DFT results

formula & case & functional & remark & result \\
\hline
H-passivated Si(001)-(2×1) with +1.5% biaxial in-plane strain & neutral Ge atom on Si's site, slab model with a 2.44 nm² lateral cell & HSE06-D3(BJ)//r²SCAN+rVV10 & r2SCAN+rVV10 missed its lab check & segregation energy from the ninth atomic layer to the sixth atomic layer (negative if favourable) 0.00 eV \\
Ge(001)-2x1:H & neutral P atom on Ge's site, slab model with a 1.28 nm² lateral cell & rev-vdW-DF2//r²SCAN+rVV10 & r2SCAN+rVV10 missed its lab check & segregation energy from the ninth atomic layer to the sixth atomic layer (negative if favourable) -0.02 eV; segregation energy from the ninth atomic layer to the top atomic layer, with that site's H gone to the gas as ½ H2 (negative if favourable) -0.66 eV \\
Ge(001)-2x1:Cl & neutral C atom on Ge's site, slab model with a 1.28 nm² lateral cell & HSE06-D3(BJ)//r²SCAN+rVV10 & r2SCAN+rVV10 missed its lab check & segregation energy from the ninth atomic layer to the sixth atomic layer (negative if favourable) -0.03 eV \\
H-passivated Si(001)-(2×1) with +1.5% biaxial in-plane strain & neutral As atom on Si's site, slab model with a 2.44 nm² lateral cell & r²SCAN+rVV10 & this method missed its lab check & segregation energy from the ninth atomic layer to the sixth atomic layer (negative if favourable) -0.01 eV; segregation energy from the ninth atomic layer to the top atomic layer, with that site's H gone to the gas as ½ H2 (negative if favourable) -0.81 eV \\
H-passivated Si(001)-(2×1) with +3.0% biaxial in-plane strain & neutral Sn atom on Si's site, slab model with a 2.51 nm² lateral cell & RPBE//r²SCAN+rVV10 & r2SCAN+rVV10 missed its lab check & segregation energy from the ninth atomic layer to the sixth atomic layer (negative if favourable) -0.02 eV \\
Cl-covered Si(001)-2×1 & neutral Al atom on Si's site, 2.36 nm² cell & HSE06-D3(BJ)//r²SCAN+rVV10 & r2SCAN+rVV10 missed its lab check; its electronic state is in doubt & segregation energy from the ninth atomic layer to the sixth atomic layer (negative if favourable) -0.02 eV; segregation energy from the ninth atomic layer to the top atomic layer, with that site's Cl gone to the gas as ½ Cl2 (negative if favourable) 1.29 eV \\
clean Ge(001)-2×1 & neutral Al atom on Ge's site, 1.28 nm² cell & r²SCAN+rVV10 & this method missed its lab check; may include the trapping of the dopant's carrier & segregation energy from the ninth atomic layer to the sixth atomic layer (negative if favourable) -0.01 eV \\
H-passivated Si(001)-(2×1) with −1.5% biaxial in-plane strain & neutral C atom on Si's site, slab model with a 2.29 nm² lateral cell & r²SCAN+rVV10 & this method missed its lab check & segregation energy from the ninth atomic layer to the sixth atomic layer (negative if favourable) -0.03 eV \\
H-passivated Si(001)-(2×1) with +3.0% biaxial in-plane strain & neutral Ga atom on Si's site, slab model with a 2.51 nm² lateral cell & HSE06-D3(BJ)//r²SCAN+rVV10 & r2SCAN+rVV10 missed its lab check; its electronic state is in doubt & segregation energy from the ninth atomic layer to the sixth atomic layer (negative if favourable) 0.00 eV; segregation energy from the ninth atomic layer to the top atomic layer, with that site's H gone to the gas as ½ H2 (negative if favourable) -0.34 eV \\
clean Si(001)-(2×1) & neutral Pb atom on Si's site, slab model with a 2.36 nm² lateral cell & HSE06-D3(BJ)//r²SCAN+rVV10 & r2SCAN+rVV10 missed its lab check & segregation energy from the ninth atomic layer to the sixth atomic layer (negative if favourable) -0.03 eV \\
Ge(001)-2x1:H & neutral Sb atom on Ge's site, slab model with a 1.28 nm² lateral cell & r²SCAN+rVV10 & this method missed its lab check & segregation energy from the ninth atomic layer to the sixth atomic layer (negative if favourable) -0.05 eV; segregation energy from the ninth atomic layer to the top atomic layer, with that site's H gone to the gas as ½ H2 (negative if favourable) -1.32 eV \\
H-covered diamond(001)-2×1 & neutral N atom on C's site, 1.01 nm² cell & r²SCAN+rVV10 & this method missed its lab check; a carrier lies partly on the slab's underside & segregation energy from the ninth atomic layer to the sixth atomic layer (negative if favourable) 0.15 eV; segregation energy from the ninth atomic layer to the top atomic layer, with that site's H gone to the gas as ½ H2 (negative if favourable) -2.58 eV \\
clean Si(001)-2×1 at an in-plane strain of +1.5% & neutral Sb atom on Si's site, slab model with a 2.44 nm² lateral cell & HSE06-D3(BJ)//r²SCAN+rVV10 & r2SCAN+rVV10 missed its lab check; its electronic state is in doubt & segregation energy from the ninth atomic layer to the sixth atomic layer (negative if favourable) -0.14 eV \\
Ge(001)-2x1:Cl & neutral Sn atom on Ge's site, slab model with a 1.28 nm² lateral cell & r²SCAN+rVV10 & this method missed its lab check & segregation energy from the ninth atomic layer to the sixth atomic layer (negative if favourable) -0.01 eV \\